Simulation summary

- Y2AlGe2 (P4/mbm, tetragonal), spin-orbit: if heavy: r²SCAN r2SCAN resistivity of a square wire of width 8 nm at 300 K, including any spin-orbit correction 61.0 μΩ·cm
- Mg4RhCu (P4/mcc), spin-orbit: if heavy: r²SCAN r2SCAN resistivity of a square wire of width 8 nm at 300 K, including any spin-orbit correction 34.5 μΩ·cm
- Y4AlS3 (Pm-3m), spin-orbit: if heavy: r²SCAN r2SCAN resistivity of a square wire of width 8 nm at 300 K, including any spin-orbit correction 41.7 μΩ·cm
- YNiAlSi (Cmcm, orthorhombic), spin-orbit: if heavy: r²SCAN r2SCAN resistivity of a square wire of width 8 nm at 300 K, including any spin-orbit correction 22.9 μΩ·cm
- diniobium nitride (Pnnm, orthorhombic), spin-orbit: if heavy: r²SCAN r2SCAN resistivity of a square wire of width 8 nm at 300 K, including any spin-orbit correction 26.9 μΩ·cm
- Zr2AlC MAX phase: r²SCAN r2SCAN resistivity of a square wire of width 8 nm at 300 K, including any spin-orbit correction 28.3 μΩ·cm, Drude momentum relaxation time of electrons at 300 K in r2SCAN, with any spin-orbit coupling correction included 13.7 fs, electrical resistivity due to phonon scattering at 77 K in the Ziman approximation, using r2SCAN with any correction for spin-orbit interaction 3.43 μΩ·cm, r2SCAN plasma energy including any spin-orbit correction 3.90 eV, d ln ρ_e-ph/dT at T = 300 K (r2SCAN, SOC-corrected where applicable) 0.382 % per K, resistivity anisotropy ρ_max/ρ_min 4.60
- Ca2Y3N4 (R-3m, rhombohedral), spin-orbit: if heavy: r²SCAN r2SCAN resistivity of a square wire of width 8 nm at 300 K, including any spin-orbit correction 39.9 μΩ·cm
- Zr3B4N (P-6m2), spin-orbit: if heavy: r²SCAN r2SCAN resistivity of a square wire of width 8 nm at 300 K, including any spin-orbit correction 47.4 μΩ·cm